Simulation summary

[r2SCAN+rVV10] dimer-reconstructed Si(100)-(2×1) surface with each dimer atom capped by one Cl, etch step (*Si)2(*SiCl)SiCl + HCl(g) → (*Si)(*SiCl)SiCl2 + *SiH (HCl breaking the Si-Si back bond), 1.18 nm² supercell: Si-Cl distance of the newly formed bond in the product = 2.06 Å, Si-H distance of the newly formed bond in the product = 1.49 Å
[r2SCAN+rVV10] amorphous SiO2 with 1.4 × 10¹⁴ free OH groups/cm², etch step (*O)3Si(OH) + HCl(g) → (*O)2SiCl(OH) + *OH (HCl breaking the Si-O back bond), at the silicon atom originally bound to oxygen at 1.62, 1.64, 1.64 and 1.66 Å, with the 1.66 Å bond being cleaved, 1.45 nm² slab model (remark: one patch of a glass that a learned potential made; one site of one small amorphous model; other bonds change too; the surface is metastable, as it has a lower form): product Si-Cl bond length (new bond) = 2.05 Å, product O-H bond length (new bond) = 0.96 Å